Simulation summary

With r2SCAN on HSE06 geometries, we obtain for F on O's site next to N on O's site in bixbyite In2O3 [Ia-3] (charge +1, spin 1/2, about C1 symmetry, nucleus: In with 5 O at 2.17 to 2.21 Å and 1 N at 2.21 Å, 2.21 Å from the atom with the most spin) an indium-115 quadrupole coupling constant eQV_zz/h of 158 MHz and an integrated spin magnetization in the atom's Voronoi volume of -0.004 electrons. Calculations on the Zn–Zn complex (Zn$_{Ga}$–Zn$_{Ga}$) in indium gallium zinc oxide [P2/m, monoclinic] (Ga and Zn ordered in rows, charge -1, spin 1/2, about Cs symmetry, nucleus: In with 6 O at 2.16 to 2.21 Å, 3.28 Å from the atom with the most spin) with HSE06 yield an indium-115 quadrupole coupling constant eQV_zz/h of 148 MHz, a nuclear quadrupole coupling asymmetry η of 0.33, an integrated spin magnetization in the atom's Voronoi volume of -0.002 electrons, a net s-electron spin within the atom's projector augmented-wave sphere of -0.001 electrons and a l = 1 component of the spin population in the atom's PAW sphere of -0.001 electrons.